Computed values

r²SCAN gives Ba<sub>3</sub>Ni<sub>3</sub>Ga<sub>8</sub> (Immm) an electrons per atom (filled shells, Ga 4p) of 2.4 and a band centre from the Fermi level (filled shells, Ga 4p) of -2.98 eV.
r²SCAN predicts that YMgZr (Pmmn) has a calculated band gap of 0.00 eV.
r2SCAN+rVV10 gives AuBiSb (P2<sub>1</sub>3) a states at Fermi level with spin-orbit coupling of 0.50 per eV per atom.
r²SCAN gives TaRhGa (P-62m) a mean Bader basin volume (Ta) of 14.2 Å³, a mean Bader basin volume (Rh) of 17.7 Å³ and a mean Bader basin volume (Ga) of 13.8 Å³.
r²SCAN gives La<sub>2</sub>Ni<sub>3</sub>IrAs<sub>4</sub> (P-4m2) a field gradient Vzz (La) of 2.16 ×10²¹ V/m², a field gradient's asymmetry (La) of 0.69, a quadrupole coupling size (La) of 10.8 MHz and a highest NQR line (La) of 2.19 MHz.
r²SCAN predicts that LaHfNbN<sub>3</sub> (P2<sub>1</sub>/m) has a resistivity times mean free path along worst axis of 49.1 ×10⁻¹⁶ Ω m².
r²SCAN predicts that La<sub>2</sub>Ni<sub>5</sub>Al<sub>5</sub> (Pm) has a plasma frequency of 2.55 eV, a rms Fermi velocity of 2.54 ×10⁵ m/s, a resistivity times mean free path of 21.2 ×10⁻¹⁶ Ω m², a lowest plasma frequency of 1.66 eV, a highest plasma frequency of 3.61 eV and a resistivity times mean free path along best axis of 10.8 ×10⁻¹⁶ Ω m².
r²SCAN gives Pd<sub>6</sub>CuSb (P4/mmm) a formation energy of -0.22 eV per atom.
HSE06 gives TaVCo2Sn2 (Pm) a calculated least direct gap of 1.42 eV, a calculated band gap with spin-orbit coupling of 1.28 eV and a calculated least direct gap with spin-orbit coupling of 1.40 eV.
r²SCAN predicts that BaGa2Ge2 (P-3m1) has an electrons per atom (filled shells, Ge 4s) of 1.4, a band centre from the Fermi level (filled shells, Ge 4s) of -8.34 eV, an electrons per atom (filled shells, Ge 4p) of 3.3 and a band centre from the Fermi level (filled shells, Ge 4p) of -2.65 eV.
r²SCAN gives CaPdAl<sub>6</sub> (P4/mmm) a nearest neighbours (Al–Al) of 2.54 Å, a nearest neighbours (Pd–Al) of 2.56 Å and a nearest neighbours (Ca–Al) of 3.26 Å.
r2SCAN+rVV10 predicts that Ba<sub>3</sub>Rh<sub>4</sub>Sb<sub>4</sub> (Immm) has a resistivity times mean free path along worst axis of 83.3 ×10⁻¹⁶ Ω m² and a spin polarisation of current of 24 %.
r²SCAN predicts that Ba<sub>2</sub>SnS<sub>3</sub>F<sub>2</sub> (Pnma) has a hole mass (along c) of 1.2 m_e, a hole mass (along a) of 1.4 m_e and a hole mass (along b) of 16 m_e.
r²SCAN gives Sc<sub>2</sub>NiAs (Amm2) a field gradient Vzz (Ni) of -1.36 ×10²¹ V/m², a field gradient's asymmetry (Ni) of 0.54, a quadrupole coupling size (Ni) of 5.32 MHz, a highest NQR line (Ni) of 2.79 MHz, a field gradient Vzz (As) of -4.36 ×10²¹ V/m² and a field gradient's asymmetry (As) of 0.20.
r²SCAN predicts that Sr<sub>2</sub>ZnIn<sub>2</sub> (C2/m) has a mean Bader charge (Sr) of 1.32 e, a mean Bader charge (Zn) of -0.58 e and a mean Bader charge (In) of -1.03 e.
r²SCAN gives Ir<sub>4</sub>Zn<sub>5</sub> (I4/mmm) a nearest neighbours (Ir–Zn) of 2.64 Å.
r2SCAN+rVV10 predicts that C<sub>11</sub>H<sub>9</sub>AgCl<sub>4</sub>N<sub>2</sub>O<sub>2</sub> (P2<sub>1</sub>) has a hole mass (along b) of 3.4 m_e.
r²SCAN predicts that Ca<sub>2</sub>FeAlPO<sub>3</sub> (P4/nmm) has an elastic constant (C11) of 199 GPa, an elastic constant (C12) of 107 GPa, an elastic constant (C13) of 55.7 GPa, an elastic constant (C33) of 166 GPa, an elastic constant (C44) of 79.2 GPa and an elastic constant (C66) of 125 GPa.
r2SCAN+rVV10 predicts that La<sub>6</sub>NiSb<sub>2</sub> (P-62m) has a magnetisation of 0.043 T and a spin polarisation at Fermi level of -7 %.
r²SCAN predicts that Hf2Rh (I4/mmm) has a mean Bader charge (Rh) of -1.62 e.
r2SCAN+rVV10 predicts that Bi<sub>3</sub>SbS<sub>6</sub> (P2<sub>1</sub>/m) has an electron mass (along b) of 0.15 m_e, an electron mass (at 11° from [101]) of 0.58 m_e and an electron mass (at 11° from [10−1]) of 1.1 m_e.
r²SCAN predicts that YMgSn2 (P4/mmm) has a volume of 24.6 Å³ per atom.
r²SCAN predicts that BiAsO3 (P21/c) has an electron density of states mass of 1.7 m_e, an effective density of conduction states at 300 K of 5.7e+19 per cm³, a distance to the next conduction band of 0.09 eV, a hole mass of 1.9 m_e, a hole density of states mass of 3.0 m_e and an effective density of valence states at 300 K of 1.3e+20 per cm³.
r²SCAN gives WRh<sub>5</sub>Ga<sub>4</sub> (P4/mmm) a mean Bader basin volume (W) of 14.4 Å³, a mean Bader basin volume (Rh) of 16.0 Å³ and a mean Bader basin volume (Ga) of 10.7 Å³.